Computed values

formula & symmetry & case & functional & remark & result \\
\hline
vysotskite (PdS) & - & substitutional Na on the Pd site (Na$_{Pd}$) (site 1 of 3), 6.25% Na substitution & r²SCAN & - & net spin magnetisation per cell 1.074 μB; maximum spin magnetic moment on a single atom 0.128 μB \\
monoclinic HfSi$_4$Ge$_2$C$_7$ & #8 & - & GW (G0W0@r2SCAN) & - & computed electronic band gap 1.81 eV \\
monoclinic HCuOF & #14 & neutral F vacancy defect (Vac$_{F}$), 32-atom supercell & TM & - & computed highest occupied to lowest unoccupied eigenvalue gap 0.093 eV \\
Rb2PdF2Cl2 & Pmm2 & neutral Cl interstitial, 28-atom cell & DD-r2SCANH & doubtful & computed max. energy gap near E$_F$ 2.963 eV \\
orthorhombic Ti$_5$MnPt$_6$ & #71 & (001) surface plane, 17.6 Å thin film & r2SCAN+rVV10 & doubtful & magnetic moment per atom 0.55 μ_B/atom \\
tetragonal BeZnTe$_2$ & #115 & neutral H interstitial (H$_{i}$), 32-atom supercell & PBEsol+D3(BJ) & - & computed highest occupied to lowest unoccupied eigenvalue gap 0.236 eV \\
monoclinic Fe$_7$Pt$_3$Ni$_2$ & #10 & neutral Fe vacancy defect (Vac$_{Fe}$) (site 2 of 5), 24-atom supercell & GGA-PBEsol & - & mean radial displacement of the defect's first coordination shell (positive outward) -0.026 angstrom; maximum host-atom displacement 0.118 angstrom \\
SnPt2S2Se4 & C2/m & sheet, 2 layers & TM & - & electron affinity (EA) 4.61 eV \\
monoclinic YPt$_2$In & #11 & (010) surface plane, 4.4 Å thin film & HSE & - & computed electronic band gap 0.00 eV \\
Ag2O3 & Fdd2 & In substituting for Ag, 1 in 12 & HSE & doubtful: it includes the strain energy of another functional's geometry & energy of substitution -4.16 eV \\
tetragonal VNbO$_4$ & #88 & (001) surface plane, 12.6 Å thin film & r2SCAN+D3(BJ)-ATM & doubtful: the cells may differ in a second way, such as a distortion that only some of them made, so their differences needn't come from the stated change & surface energy σ 0.73 J m⁻² \\
Mg3In2SnO8 & Cm & neutral O vacancy (site 5 of 8), 28-atom cell & r²SCAN & - & mean radial displacement of the defect's first coordination shell (positive outward) 0.028 angstrom; maximum host-atom displacement 0.229 angstrom \\
SiAsS & - & sheet & GGA-PBEsol & - & ionization potential (IP) 5.68 eV \\
Zn5SSe3Te & R3m & (11-20) surface, 6.0 Å film & GGA-PBEsol & - & ionization potential (IP) 5.60 eV \\
BaCuAlSi2 & I-4m2 & (100) surface, 8.7 Å film & DFT-LDA & - & work function Φ 3.59 eV \\
hexagonal SrMg$_5$ & #191 & neutral Mg antisite on the Sr site (Mg$_{Sr}$), 72-atom supercell & HSE12s & - & electronic DOS in a window of about ±0.4 eV centered on the Fermi energy 0.508 states/eV per atom \\